Computed values

We ran PBE0-D3(BJ)/SMD//B3LYP-D4 on Si–O bond cleavage in Si(OSiH3)2F-OSiH3 (a cluster model of SiO2) by aqueous NH2OH attacking through its O atom (with 3 extra explicit water molecules and 1 M etchant, via an associative route) (remark: this method missed its lab check) and found that its Gibbs energy of the reactant complex relative to the separated reactants (25 °C) is 28.2 kJ/mol, its Gibbs energy of the first transition state relative to the separated reactants (Si-O forms, 25 °C) is 45.9 kJ/mol, its Gibbs energy of the first intermediate relative to the separated reactants (adduct, 25 °C) is 19.9 kJ/mol, its Gibbs energy of the second intermediate relative to the separated reactants (adduct, 25 °C) is 76.1 kJ/mol and its Gibbs energy of the product complex relative to the separated reactants (25 °C) is 27.7 kJ/mol.
When a top Ni atom (originally bonded to 5 O) carrying 2 Cl and 1 NH3 (the surface has 2 H on its O atoms) on clean NiO(100) (A = 1.38 nm² per surface cell) is calculated with r2SCAN+rVV10, the Bader charge of the Ni atom is 1.16 e, the total Bader charge of the ligands is -1.21 e, the outward displacement of the Ni atom is 1.26 Å, the length of the Ni atom's shortest bond to the surface is 2.03 Å and the number of the Ni atom's remaining bonds to the surface is 2.
When the gas-phase dissociation Co(CO)2(NO)(thf) → Co(CO)2(NO) + THF (thf: tetrahydrofuran) is calculated with ωB97M-V//ωB97X-D3(BJ) (remark: not checked against measurements; spin-contaminated), the bond dissociation energy at 0 K is 0.75 eV.
When the band of the antisymmetric Si-N stretch of N bonded to Hf and two Si (one mode per cell) at the reacting site before the step N-HfCl2(NH2)* + NH3 → N-HfCl(NH2)2* + HCl (earlier: HfCl4 binds at N-H and loses Cl as HCl, then NH3 replaces the grafted group's Cl with NH2, releasing HCl) on β-Si3N4(0001) surface terminated with 6.0 NH2 and 6.0 NH per nm² (A_cell = 1.5 nm²) is calculated with PBEsol (remark: not checked against measurements), the infrared intensity (per cell, field normal to the surface) is 37 km/mol.